Computed values

With HSE06 on r2SCAN geometries, we obtain for a Zn atom (bonded to 4 O; 3.55 Å from the defect) at an O vacancy holding one H (charge +1; as H on metal; the missing O was bonded to 1 Ga and 2 Zn; nearest metals Zn at 1.8 Å, Zn at 2.6 Å, Ga at 3.5 Å, Zn at 3.6 Å and Zn at 3.6 Å) in amorphous InGaZnO4 (remark: such values missed their lab check; a learned potential made the glass; includes a lasting rearrangement of the glass) an electric quadrupole interaction constant C_Q(⁶⁷Zn) of 37.2 MHz.